Simulation summary

* Nb2P3Ta (I4_1md): MACE-MPA-0 (machine-learned potential) (remark: without LO-TO splitting) highest Γ-point phonon frequency 301 1/cm
* MgSnBr6 (R-3), +3% biaxial strain in the (0001) plane: r2SCAN meta-GGA (remark: without LO-TO splitting) highest Γ-point phonon frequency 217 1/cm
* CdPbSb4Sn2 (I-4): r2SCAN meta-GGA (remark: without LO-TO splitting) highest Γ-point phonon frequency 168 1/cm
* CuSc4Zr (P4/mmm): DFT (PBEsol) (remark: without LO-TO splitting) highest Γ-point phonon frequency 205 1/cm
* F6KLaPb (P3): r2SCAN meta-GGA (remark: without LO-TO splitting) highest Γ-point phonon frequency 398 1/cm
* ZrPtGa (P63/mmc): BEEF-vdW (remark: without LO-TO splitting) highest Γ-point phonon frequency 250 1/cm
* In3Nb (I4/mmm): r2SCAN meta-GGA (remark: without LO-TO splitting) highest Γ-point phonon frequency 179 1/cm
* BiMoN3 (Cmcm), biaxially strained by -3% in the (001) plane: PET-OMat-S (machine-learned potential) (remark: without LO-TO splitting) highest Γ-point phonon frequency 845 1/cm
* CdSe3TeZn3 (P3m1): BEEF-vdW (remark: without LO-TO splitting) highest Γ-point phonon frequency 210 1/cm
* MgNY3 (Pm-3m): HSE06 hybrid DFT (remark: without LO-TO splitting) highest Γ-point phonon frequency 315 1/cm
* CaRuSc2 (P4/mmm): PET-OMat-S (machine-learned potential) (remark: without LO-TO splitting) highest Γ-point phonon frequency 272 1/cm
* NiSiV2 (P4/mmm): DFT (PBEsol) (remark: without LO-TO splitting) highest Γ-point phonon frequency 392 1/cm